Simulation summary

Crystal & System & Method & Remark & Result \\
\hline
α-AlF3(01-12) at its sixfold site & ligand transfer F* + BCl3 → Cl* + BFCl2, which hands Cl to a top Al atom (originally bonded to 6 F), 1.92 nm² cell & HSE06-D3(BJ)//r2SCAN+rVV10 & not checked against measurements & adsorption energy before reaction (negative if bound) -0.98 eV; reaction energy (from the separated reactants to the separated products) -0.29 eV; reaction energy (from the separated reactants to the adsorbed products, before desorption) -0.78 eV; desorption energy of the gaseous product 0.49 eV \\
fluorinated rutile SnO2(110), with 9.3 F per nm² & ligand transfer F* + TiCl4 → Cl* + TiFCl3, which hands Cl to a top Sn atom (originally bonded to 5 O and 1 F), 1.29 nm² cell & RPBE//r2SCAN+rVV10 & not checked against measurements; sensitive to the slab's thickness & adsorption energy before reaction (negative if bound) 0.54 eV; reaction energy (from the separated reactants to the separated products) -0.33 eV; reaction energy (from the separated reactants to the adsorbed products, before desorption) 0.21 eV; desorption energy of the gaseous product -0.54 eV \\
Ge(100)-(2×1), with one SH and one H on each dimer, and every SH on the same side of the row & etch step (*Ge)2(*GeH)Ge(SH) + H2O(g) → (*Ge)2Ge(OH)(SH) + *GeH2 (H2O breaking the Ge-Ge dimer bond), at a site where one Ge atom starts bonded to S at 2.26, Ge at 2.45, Ge at 2.46, Ge at 2.50 Å, 1.28 nm² cell & HSE06-D3(BJ)//r2SCAN+rVV10 & not checked against measurements & adsorption energy before reaction (negative if bound) -0.38 eV; reaction energy (from the separated reactants to the product) 0.07 eV \\
hydroxylated α-Al2O3(0001), with 15.3 bridging OH per nm² & reaction O-AlMe(OiPr)* + O3 → O-Al(OiPr)(CH2-OOOH)* (oxidant's insertion; following O-H* + AlMe2(OiPr) → O-AlMe(OiPr)* + CH4; the grafted Al is bonded to one O and one OH of the surface), 1.37 nm² cell & rev-vdW-DF2//r2SCAN+rVV10 & not checked against measurements; an electron probably moves on adsorption; its electronic state is in doubt; the surface has already gained unpaired spins & adsorption energy before reaction (negative if bound) -0.72 eV \\